Computed values

## Sn_Ga-H complex near the a-Al<sub>2</sub>O<sub>3</sub>/a-InGa<sub>3</sub>Zn<sub>2</sub>O<sub>8</sub> interface, d<sub>int</sub> = 6.3 Å (in a-InGa<sub>3</sub>Zn<sub>2</sub>O<sub>8</sub>, from interface #1)
HSE06 results
remark: one site in one model; includes a wider rearrangement of the stack; its depth differs with its charge; not checked against measurements
hydrogen binding energy with respect to interstitial H 5.5 Å into amorphous InGa<sub>3</sub>Zn<sub>2</sub>O<sub>8</sub> (positive = bound), Fermi level at the valence-band maximum of amorphous InGa<sub>3</sub>Zn<sub>2</sub>O<sub>8</sub>: 0.07 eV
hydrogen binding energy with respect to interstitial H 5.5 Å into amorphous InGa<sub>3</sub>Zn<sub>2</sub>O<sub>8</sub> (positive = bound), Fermi level in the middle of the amorphous InGa<sub>3</sub>Zn<sub>2</sub>O<sub>8</sub> band gap: 0.07 eV
E<sub>bind</sub> (> 0 if bound) relative to interstitial H 5.5 Å into amorphous InGa<sub>3</sub>Zn<sub>2</sub>O<sub>8</sub>, E<sub>F</sub> at CBM (a-InGa<sub>3</sub>Zn<sub>2</sub>O<sub>8</sub>): 0.07 eV